Simulation summary

We ran r2SCAN with HSE06's shift on amorphous Zr72Pb28 oxide (remark: a learned potential made the glass) and found that its computed Tauc bandgap E_g is 3.83 eV and its refractive index n at λ = 633 nm is 2.237.

We ran r2SCAN with HSE06's shift on amorphous 43.9B2O3–31.6Al2O3–24.6CaO (mol%) (remark: a learned potential made the glass) and found that its computed Tauc bandgap E_g is 6.70 eV and its refractive index n at λ = 633 nm is 1.574.

We ran r2SCAN with HSE06's shift on amorphous Ga42Ge30W20In8 oxide (remark: a learned potential made the glass) and found that its computed Tauc bandgap E_g is 4.46 eV and its refractive index n at λ = 633 nm is 1.790.

When amorphous 78SiO2–17.1Y2O3–4.9Al2O3 (mol%) is calculated with r2SCAN with HSE06's shift (remark: a learned potential made the glass), the computed Tauc bandgap E_g is 6.43 eV and the refractive index n at λ = 633 nm is 1.644.

When amorphous 49.5ZnO–26.8GeO2–20.6WO3–3.1In2O3 (mol%) is calculated with r2SCAN with HSE06's shift (remark: a learned potential made the glass), the computed Tauc bandgap E_g is 3.98 eV and the refractive index n at λ = 633 nm is 1.901.

When amorphous Ti61Bi39 oxide is calculated with r2SCAN with HSE06's shift (remark: a learned potential made the glass), the computed Tauc bandgap E_g is 3.65 eV and the refractive index n at λ = 633 nm is 2.450.

When amorphous B62Si22Ge16 oxide is calculated with r2SCAN with HSE06's shift (remark: a learned potential made the glass), the computed Tauc bandgap E_g is 6.50 eV and the refractive index n at λ = 633 nm is 1.489.

We ran r2SCAN with HSE06's shift on amorphous As13Te56S31 (remark: a learned potential made the glass; this method failed a lab check: Tauc gap, between like materials) and found that its computed Tauc bandgap E_g is 0.752 eV.

When amorphous 90.7ZrO2–9.3La2O3 (mol%) is calculated with r2SCAN with HSE06's shift (remark: a learned potential made the glass), the computed Tauc bandgap E_g is 5.17 eV and the refractive index n at λ = 633 nm is 2.169.

We ran r2SCAN with HSE06's shift on amorphous 53.8SiO2–38.7MgO–7.5Al2O3 (mol%) (remark: a learned potential made the glass) and found that its computed Tauc bandgap E_g is 5.96 eV and its refractive index n at λ = 633 nm is 1.568.

When amorphous 77.7SiO2–16BaO–6.4K2O (mol%) is calculated with r2SCAN with HSE06's shift (remark: a learned potential made the glass), the computed Tauc bandgap E_g is 6.24 eV and the refractive index n at λ = 633 nm is 1.543.

When amorphous 46.2TiO2–20Nb2O5–18.5Ta2O5–15.4Bi2O3 (mol%) is calculated with r2SCAN with HSE06's shift (remark: a learned potential made the glass), the computed Tauc bandgap E_g is 3.99 eV and the refractive index n at λ = 633 nm is 2.246.

When amorphous Si50Te50 is calculated with r2SCAN with HSE06's shift (remark: a learned potential made the glass; this method failed a lab check: Tauc gap, between like materials), the computed Tauc bandgap E_g is 1.00 eV.

When amorphous 36Al2O3–40SiO2–20Y2O3–4B2O3 (mol%) is calculated with r2SCAN with HSE06's shift (remark: a learned potential made the glass), the computed Tauc bandgap E_g is 6.19 eV and the refractive index n at λ = 633 nm is 1.693.

We ran r2SCAN with HSE06's shift on amorphous Si0.5Al0.33Y0.17O1.065N0.457 (remark: a learned potential made the glass) and found that its computed Tauc bandgap E_g is 5.07 eV and its refractive index n at λ = 633 nm is 1.796.

When amorphous Sb15Ge14Se36S35 is calculated with r2SCAN with HSE06's shift (remark: a learned potential made the glass; this method failed a lab check: Tauc gap, between like materials), the computed Tauc bandgap E_g is 1.70 eV.

When amorphous B65Al35 oxide is calculated with r2SCAN with HSE06's shift (remark: a learned potential made the glass), the computed Tauc bandgap E_g is 6.99 eV and the refractive index n at λ = 633 nm is 1.518.